Computed values

SrAgBiSe3 (P21/m), (010) surface, 4.2 Å film
functional: HSE06 hybrid DFT
calculated smallest direct gap: 2.505 eV

KNaPH (11-20) (No. 156), 14.9-Å-thick slab
functional: HISS
ionization potential: 3.3 eV

In4GaAlSb6 (C2)
functional: GGA-PBEsol
formation energy: 0.0 eV/atom

Al$_2$SeSCl$_2$ (No. 6)
functional: r²SCAN+D3(BJ)
volume: 24 Å³/atom

Ag2CuPS4 (I-4), (100) surface, 13.8 Å film
functional: HSE06 hybrid DFT
calculated band gap: 2.6 eV

CuSbS$_3$ (No. 12)
functional: MACE-MPA-0 (machine-learned potential)
highest zone-centre vibration of the computed cell: 329.3 cm⁻¹

Zr$_6$AuSn (No. 200), substitutional Sb on the Sn site, sublattice concentration 1/4
functional: SevenNet-l3i5 (machine-learned potential)
substitution energy: -0.4 eV

CaSc2Pd2 (P4/mbm), (100) surface, 7.8 Å film
functional: GGA-PBEsol
surface energy: 1.2 J/m2

V$_3$GeO$_8$ (No. 71)
functional: r2SCAN meta-GGA
density of states within about 0.4 eV of the Fermi level: 0.241 states/eV per atom
spin polarisation near the Fermi level: 99.82 %
largest spin moment on one atom: 1.089 μB

NaBaHgBi (110) (No. 216), 14.1-Å-thick slab
functional: HSE06 hybrid DFT
mean distance to the nearest neighbour: 3.422 Å
distance between the film's outermost nuclei: 12.16 Å
shortest distance between two atoms: 3.253 Å

MnFeAu$_4$Pd$_3$ (No. 8)
functional: r²SCAN+rVV10
formation energy: -0.2 eV/atom

HfTi$_4$NbN$_6$ (No. 6), substitutional Sn on the Ti site (site 4 of 4), sublattice concentration 1/8
functional: HSE06 hybrid DFT
density of states within about 0.4 eV of the Fermi level: 0.258 states/eV per atom

ordered In$_{0.6}$Al$_{0.4}$Sb (No. 8), neutral In-on-Al antisite (site 1 of 2), supercell size: 30 atoms, reference: pure elements
functional: vdW-DF2
remark: doubtful: it includes the strain energy of another functional's geometry
formation energy: 0.8 eV

L12 NbRu$_3$, substitutional Zr on the Ru site, sublattice concentration 1/24
functional: WC
remark: doubtful: it includes the strain energy of another functional's geometry
substitution energy: 0.2 eV

MgPb$_2$Sn$_2$S$_5$ (11-20) (No. 160), 8.0-Å-thick slab
functional: mBEEF
ionization potential: 5.0 eV

HfNbN$_2$ (No. 187), substitutional Ta on the Nb site (site 1 of 2), sublattice concentration 1/12
functional: GGA-PBEsol
substitution energy: 0.1 eV